First-principles data

formula & system & theory & remark & electron-impact ionization rate coefficient (Maxwellian electrons, kT = 2 eV) [m³/s] & electron-impact ionization rate coefficient (Maxwellian electrons, kT = 3 eV) [m³/s] & electron-impact ionization rate coefficient (Maxwellian electrons, kT = 5 eV) [m³/s] & electron-impact ionization rate coefficient (Maxwellian electrons, kT = 10 eV) [m³/s] \\
\hline
gaseous AlHEt & name: ethylhydridoaluminium & binary-encounter-Bethe (BEB) theory on Hartree-Fock orbitals with an ωB97M-V threshold & not checked against measurements & 8.1e-16 & 4.2e-15 & 2e-14 & 8.3e-14 \\
gaseous TaCl4(OPh) & name: tetrachloro(phenoxo)tantalum & binary-encounter-Bethe (BEB) theory on Hartree-Fock orbitals with an ωB97M-V threshold & not checked against measurements; Hartree-Fock's electronic state may differ from DFT's & 5.7e-16 & 4.8e-15 & 3.3e-14 & 1.8e-13 \\
gaseous HNiPr2 & name: diisopropylamine & binary-encounter-Bethe (BEB) theory on Hartree-Fock orbitals with an ωB97M-V threshold & not checked against measurements & 3.9e-16 & 3.1e-15 & 2.1e-14 & 1.2e-13 \\
gaseous SeMe(SMe) & name: (methanethiolato)(methyl)selenium & binary-encounter-Bethe (BEB) theory on Hartree-Fock orbitals with an ωB97M-V threshold & not checked against measurements & 6.8e-16 & 4.5e-15 & 2.4e-14 & 1.1e-13 \\
gaseous Ge(CH2Ph)Cl3 & name: (benzyl)trichlorogermane & binary-encounter-Bethe (BEB) theory on Hartree-Fock orbitals with an ωB97M-V threshold & not checked against measurements & 6e-16 & 4.9e-15 & 3.3e-14 & 1.7e-13 \\
gaseous MoBr5 & name: molybdenum pentabromide & binary-encounter-Bethe (BEB) theory on Hartree-Fock orbitals with an ωB97M-V threshold & not checked against measurements; its ionization threshold is unsure; Hartree-Fock's electronic state may differ from DFT's & 6e-16 & 5.2e-15 & 3.4e-14 & 1.7e-13 \\
gaseous SiCl3(OCH2CF3) & name: trichloro(2,2,2-trifluoroethoxy)silane & binary-encounter-Bethe (BEB) theory on Hartree-Fock orbitals with an ωB97M-V threshold & not checked against measurements & 1.2e-16 & 1.5e-15 & 1.4e-14 & 9.2e-14 \\
gaseous Si(iBu)F3 & name: trifluoro(isobutyl)silane & binary-encounter-Bethe (BEB) theory on Hartree-Fock orbitals with an ωB97M-V threshold & not checked against measurements & 9.9e-17 & 1.2e-15 & 1.1e-14 & 7.5e-14 \\